Computed values

At the GGA-PBE level, a cubic Ti2MoAl(110) slab (space group Fm-3m) (6.7 Å film) shows a DOS within ~0.2 eV of EF of 1.121 states/eV per atom. According to LAK, an orthorhombic Ga2SeS(110) slab (space group Pmn2_1) (10.4 Å film) has an EA of 3.96 eV. According to DFT-LDA, the (110) surface of Sc3InAlN5 (space group I4mm) (6.6 Å film) has a surface energy σ of 1.23 J m-2. At the HSE06@PBE level, a two-dimensional (2D) nanosheet of monoclinic W2S3Se (space group Cm) (1 layer) shows an ionization potential (IP) of 5.72 eV.